{"compound": "O-deficient site (V_O) with added Cl close to the a-Al₂O₃/a-SiO₂ interface", "system": "0.6 Å into the a-Al₂O₃ from interface 1", "method": "HISS", "remark": "one site in one model; a metastable level in HSE06; includes a wider rearrangement of the stack; its depth differs with its charge; the same calculation in HSE06 missed its lab check", "thermodynamic charge-state transition energy (+1/0) measured from the valence band top of amorphous Al₂O₃ [eV]": 5.60, "thermodynamic charge-state transition energy (0/-1) measured from the valence band top of amorphous Al₂O₃ [eV]": 3.89}